DFT results

crystal  case  functional  remark  lower limit of log10 of the uptake rate on Cu(111) over that on Al2O3 (250 °C)  lower limit of log10 of the uptake rate on Cu(111) over that on Al2O3 (350 °C)  upper limit of log10 of the uptake rate on Cu(111) over that on Al2O3 (250 °C)  upper limit of log10 of the uptake rate on Cu(111) over that on Al2O3 (350 °C)
pair of bare Cu(111) and, as its reference, amorphous Al2O3 with 7.2 OH/nm²  initial uptake of HfCl4 after the inhibitor acetic acid (100 Pa; a full layer wherever it stays), at 10 Pa precursor  transition-state theory on optB88-vdW//r2SCAN+rVV10 (no better than guessing on published processes)  r2SCAN+rVV10 missed its lab check on sticking probabilities; first steps on ideal surfaces, not a film's selectivity; one patch of a glass that a learned potential made; the limits are for a further step that takes 1 s or no time; the slab has a lower form; this approach missed its lab check on selectivity; uptake on Al2O3 is rough; uptake on Cu(111) is rough  -0.1  7.5  22.5  21.9